crystal	symmetry	case	functional	remark	result
LaAcO2Te	P4/mmm	temperature: 300	Boltzmann equation in r²SCAN	-	κl,avg (300 K, phonon BTE, r2SCAN) 6.34 W/(m K)
tetragonal CeIr₃As	P4mm, No. 99	-	PBE	-	formation energy per atom -0.59 eV atom⁻¹
rhombohedral YHfO₂N	R3m, No. 160	gap: HSE06, wavelength: 589, thickness: 500	r²SCAN+rVV10 with independent particles and HSE06's gap, where absorption reaches 1 per μm	by direct transitions alone, 0.53 eV above the indirect gap	absorption onset (α = 1 μm⁻¹) 3.87 eV
hexagonal NaCoO₂	P6₃/mmc, No. 194	temperature: 300	r²SCAN+U	-	r2SCAN+U BTE phonon MFP at 50% thermal conductivity accumulation at 300 K 42.8 nm